We ran HSE06 on the scandium-nitrogen pair (Sc(Ga)–N(i)) in GaN (lowest-energy configuration for each charge state) (remark: not checked against measurements) and found that its change in formation energy at a hydrostatic volume change of -1.5% (charge +1, Fermi level at the valence band top) is 327 meV, its change in formation energy at a hydrostatic volume change of +1.5% (charge +1, Fermi level at the valence band top) is -317 meV, its change in formation energy at -2% biaxial strain in the (001) plane (charge +1, Fermi level at the valence band top) is 977 meV, its change in formation energy at +2% biaxial strain in the (001) plane (charge +1, Fermi level at the valence band top) is -808 meV, its change in formation energy at -1% strain under uniaxial stress along [100] in the most favourable orientation (charge +1, Fermi level at the valence band top) is 139 meV and its change in formation energy at +1% strain under uniaxial stress along [100] in the most favourable orientation (charge +1, Fermi level at the valence band top) is -159 meV.
When the germanium-germanium pair (Ge(Al)–Ge(Al)) in corundum (Al2O3) (lowest-energy configuration for each charge state) is calculated with HSE06 (remark: the pair may not be bound; not checked against measurements), the change in formation energy at a hydrostatic volume change of -1.5% (charge -2, Fermi level at the valence band top) is 603 meV, the change in formation energy at a hydrostatic volume change of +1.5% (charge -2, Fermi level at the valence band top) is -596 meV, the change in formation energy at -2% biaxial strain in the (001) plane (charge -2, Fermi level at the valence band top) is 1520 meV, the change in formation energy at +2% biaxial strain in the (001) plane (charge -2, Fermi level at the valence band top) is -1914 meV, the change in formation energy at -1% strain under uniaxial stress along [100] in the most favourable orientation (charge -2, Fermi level at the valence band top) is 241 meV and the change in formation energy at +1% strain under uniaxial stress along [100] in the most favourable orientation (charge -2, Fermi level at the valence band top) is -376 meV.